First-principles data

V2RhIr (space group Amm2) by r2SCAN meta-GGA => absorption cross section per unit volume of a small sphere in water from 400 to 700 nm 6.5 μm²/μm³, absorption cross section per unit volume of a small sphere in water from 700 to 1350 nm 2.2 μm²/μm³